InGaZnO4 with an amorphous structure, Zn atom (bonded to 5 O; to 4 O without the defect; 3.96 Å from the defect) at an O vacancy holding one H (charge -1; as H on metal; the missing O was bonded to 1 Ga and 2 Zn; nearest metals Ga at 1.8 Å, Zn at 2.1 Å, In at 2.5 Å, Zn at 3.0 Å and Zn at 3.4 Å)
functional: DFT-r2SCAN
remark: such values missed their lab check; a learned potential made the glass; metals trap two of the electrons, and in HSE06 such forms are almost never as stable as charge +1; includes a lasting rearrangement of the glass; the sign means little, as η is near 1
⁶⁷Zn quadrupolar coupling constant C_Q: 29.7 MHz
η (EFG): 0.98

In-Ga-Zn oxide (amorphous, 1:3:6 metal atomic ratio), Zn atom (bonded to 5 O; 3.39 Å from the defect) at an O vacancy (charge +2; the missing O was bonded to 1 Ga and 3 Zn; nearest metals Zn at 1.9 Å, Zn at 2.4 Å, Ga at 2.8 Å, Zn at 3.0 Å and Zn at 3.1 Å)
functional: HSE06 on r²SCAN geometries
remark: such values missed their lab check; a learned potential made the glass
⁶⁷Zn quadrupolar coupling constant C_Q: 13.5 MHz